Simulation summary

When the reaction [C5H14NSi]* + SiH2(NEt2)2 → NEt2* + [C5H14NSi]SiH2(NEt2)* (SiH2(NEt2)2 = bis(diethylamino)silane) at a full inhibitor layer of (dimethylamino)trimethylsilane (bound by SiMe3(NMe2) → SiC5H14N* + ½ H2; 1.9 per nm²) on Ru(0001) (clean surface) (in-plane cell area 1.57 nm², pressure of the gas 10 Pa) is calculated with transition-state theory on r2SCAN+rVV10 (remark: not checked against measurements; from a constrained structure, not a true saddle; with estimated vibrations), the log10 of the pre-exponential factor for the reaction from the adsorbed state in s⁻¹ at 250 °C is 11.4 and the log10(k/s⁻¹) from the adsorbed state at 250 °C is -21.1.
We ran r2SCAN on r2SCAN+rVV10 geometries on a surface C atom (bonded to 3 H, and to O of the adsorbate; 0.5 Å above the adsorbate-free surface's top heavy atom) beside reacted O2 (turned into CH3O2 (with CH3 from the slab, on Si)) on amorphous SiO<sub>2</sub> surface with Si-CH<sub>3</sub> species at an areal density of 4.1 nm⁻² (areal coverage of 0.69 per square nanometer) (remark: one small patch, and a learned potential made the glass; other products may be lower) and found that its atoms-in-molecules (AIM) charge on C in the ground state is 0.51 e and its Bader charge of C with the core hole (hole charge included) is -0.59 e.
We ran ωB97M-V/SMD//B3LYP-D4 with no outer waters and a literature proton hydration energy on the deprotonation of [Mn(OH)<sub>3</sub>(H<sub>2</sub>O)<sub>3</sub>] to [Mn(OH)<sub>4</sub>(H<sub>2</sub>O)<sub>2</sub>]⁻ and H⁺ in aqueous solution (remark: this method missed its lab check; the method's mean absolute error on like measurements is 4.1 log units; a structure keeps a stray imaginary mode) and found that its ionisation constant pKa at 25 °C is 8.3 and its standard Gibbs energy of reaction (Δ<sub>r</sub>G°) at 25 °C is 47.1 kJ/mol.
When La<sub>Si</sub> in 3C-carborundum is calculated with HSE (remark: less sure for a partly filled d or f shell; not checked against measurements), the ε(0/+) − E<sub>v</sub> is 0.70 eV, the E<sub>c</sub> − ε(0/+) is 1.53 eV, the ε(-/0) − E<sub>v</sub> is 1.32 eV and the E<sub>c</sub> − ε(-/0) is 0.91 eV.
When gaseous SiHMe(OEt) (name: ethoxohydrido(methyl)silicon) is calculated with ωB97X-D3(BJ), the zero-point energy correction is 3.157 eV.
We ran HSE on Cu on Si's site in diamond cubic Si (space group Fd-3m) (charge -2, spin 1/2, about Cs symmetry, nucleus: Cu with 4 Si at 2.27 to 2.31 Å, part of the defect, 2.31 Å from the atom with the most spin) (remark: transition-metal guests' couplings missed their lab check; much of the isotropic part may be the PAW potential's error; the orbital term is left out, and may be large) and found that its ⁶³Cu A-tensor eigenvalue with the smallest absolute value is -77.3 MHz, its ⁶³Cu principal hyperfine coupling constant (intermediate in magnitude) is 91.2 MHz, its principal value of A(⁶³Cu) with the largest magnitude is -139 MHz and its core-electron part A<sub>1c</sub> of the ⁶³Cu contact hyperfine coupling is -23.8 MHz.
When the reaction Al(CH3)3(g) + NH2* → NH(Al(CH3)2)* + CH4(g) (exchange with a surface group; the two bonds swap partners) at a surface Ga atom on GaN(0001) with H background coverage around the reaction site (θ(H) = 3/4, H adsorbed on a neighbouring Ga atom, in-plane cell area 1.05 nm²) is calculated with HSE06-D3(BJ)//r2SCAN+rVV10 (remark: not checked against measurements; other bonds change too; the surface rearranged as it relaxed), the activation energy from the start of the reaction path is 1.88 eV, the relative energy of the transition state (zero = separated reactants) is -0.64 eV and the E<sub>a</sub>,rev (from adsorbed products) is 1.48 eV.
When dicarbonyl(methylcyclopentadienyl)(nitrosyl)molybdenum adsorbed on a full inhibitor layer of acetylacetone (enol) (bound by Hacac + NH2* → C5H7O2* + NH3; 3.4 per nm²) on amorphous Si3N4 with 4.3 NH2 and 4.3 NH per nm² (1.16 nm² cell) is calculated with optB88-vdW//r2SCAN+rVV10 (remark: not checked against measurements; one patch of a glass that a learned potential made; the slab has a lower form), the non-dissociative adsorption energy (negative if bound) is -0.82 eV.